Simulation summary

Ti in P6/mmm
functional: r²SCAN
D(E) averaged from about 0.2 eV below to about 0.2 eV above E_F: 0.793 states/eV per atom

AlB4N4P in R3m
functional: DFT-LDA
D(E) averaged from about 0.2 eV below to about 0.2 eV above E_F: 0.048 states/eV per atom